| Crystal | Space group | System | Theory | Remark | Result |
|---|---|---|---|---|---|
| monoclinic HfO₂ | - | carbon atom occupying an oxygen lattice site complexed with an indium atom occupying a hafnium lattice site (CO–InHf), charge 0, spin 1/2, on the O site with 3 Hf at a mean 2.08 Å, about C1 symmetry, nucleus: O with 4 Hf at 2.12 to 2.26 Å, 2.64 Å from the atom with the most spin | r2SCAN on HSE06 geometries | in a test radical the isotropic part was over 25% off the all-electron value | isotropic ¹⁷O hyperfine coupling a -13.0 MHz; axial ¹⁷O hyperfine coupling b (A∥ = a + 2b) -3.41 MHz |
| monoclinic ZrO2 | P21/c | Al on Zr's site next to a vacancy of O, charge 0, spin 1/2, on the O site with 3 Zr at a mean 2.09 Å, about C1 symmetry, nucleus: O with 4 Zr at 2.16 to 2.28 Å, 2.23 Å from the atom with the most spin | PBEsol on HSE06 geometries | - | isotropic ¹⁷O hyperfine coupling a -6.35 MHz; axial ¹⁷O hyperfine coupling b (A∥ = a + 2b) -1.48 MHz; quadrupole coupling eQVzz/h of ¹⁷O -0.51 MHz; net spin on the atom (in its Voronoi cell) 0.011 electrons |
| alpha-Al₂O₃ | R-3c, #167 | lanthanum atom occupying an aluminum lattice site complexed with an yttrium atom occupying an aluminum lattice site (LaAl–YAl), charge +1, spin 1/2, about C1 symmetry, nucleus: O with 3 Al at 1.87 to 1.97 Å, 1 O at 2.12 Å and 1 Y at 2.51 Å, with the most spin | r2SCAN on HSE06 geometries | in a test radical the isotropic part was over 25% off the all-electron value | isotropic ¹⁷O hyperfine coupling a -76.4 MHz; axial ¹⁷O hyperfine coupling b (A∥ = a + 2b) -68.9 MHz |
| HfZrO4 | Pc | N on O's site next to Ti on Hf's site, polar orthorhombic phase, Hf and Zr in alternate (001) planes, charge 0, spin 1/2, on the O site with 2 Hf and 1 Zr at a mean 2.11 Å, about C1 symmetry, nucleus: O with 1 Hf at 2.05 Å, 1 Ti at 2.07 Å and 1 Zr at 2.16 Å, 2.62 Å from the atom with the most spin | DD-PBE0 on HSE06 geometries | this charge is never the stable one | isotropic ¹⁷O hyperfine coupling a -8.99 MHz; axial ¹⁷O hyperfine coupling b (A∥ = a + 2b) -6.76 MHz; net spin on the atom (in its Voronoi cell) 0.039 electrons |